Simulation summary

Crystal	Space group	Functional	Remark	Excess enthalpy over a mechanical mixture of P4/nmm ScTiSi and P4/nmm ScTiGe [meV/atom]
orthorhombic Sc2Ti2SiGe	Imma, orthorhombic	MS-PBEl	doubtful: it includes the strain energy of another functional's geometry	0.108